Calculated properties

M-phase (P21/c) HfO2 (-111) film with 6 layers of metal ions and vacuum on both sides, with 2 H2O taken up on each face, doped with 2 La for Hf and 1 O vacancy per 44 Å² cell, dopants in the middle layers; PBEsol on r²SCAN+rVV10 geometries (remark: not checked against measurements; sensitive to the arrangement of H); magnitude of the change in the vacuum-level step ΔE_vac due to doping: 0.29 eV
Al segregant at the N-terminated Mo(110)/WC-type TaN(0001) coincidence interface, substituting on the most open Mo site, one solute atom per 1.05 nm², matched at 15:14 surface cells, rotated by 0.4°, TaN strained by 1.4% and -0.7%; r2SCAN (remark: not checked against measurements; an idealized interface, with no sites tried inside the TaN); E_seg vs. substitutional solute in bulk Mo (E_seg < 0: segregation favored): 0.00 eV
wurtzite ZnO in P63mc, Ni on Zn's site, charge 0, spin 1, about Cs symmetry, nucleus: O with 1 Ni at 1.97 Å and 3 Zn at 1.97 to 1.98 Å, 1.97 Å from the atom with the most spin, mean of 2 alike; DD-PBE0 on HSE06 geometries; a_iso(¹⁷O): -16.0 MHz; ¹⁷O anisotropic hfi parameter (A∥ − a)/2: -4.74 MHz; quadrupolar coupling constant χ of oxygen-17: -0.34 MHz; Voronoi spin population of the atom: 0.054 electrons
HfO2 in the monoclinic P21/c phase, anion-codoped with N (1.56% of anion sites) and H (1.56% of anion sites), stress-free, Hf32O62NH cell; r²SCAN+rVV10 (remark: not checked against measurements); pseudocubic lattice parameter, shortest axis: 5.096 angstrom; intermediate pseudocubic lattice constant: 5.176 angstrom; longest pseudocubic lattice constant: 5.269 angstrom